zircon-type ZrSiO4, vacancy-Al pair (VO–AlSi), charge 0, spin 1/2, about Cs symmetry, nucleus: Zr with 7 O at 2.07 to 2.25 Å, 3.69 Å from the atom with the most spin by DD-PBE0 on HSE06 geometries → quadrupole interaction constant eQV_zz/h for zirconium-91 -45.1 MHz, net spin within the atom's Voronoi cell 0.173 electrons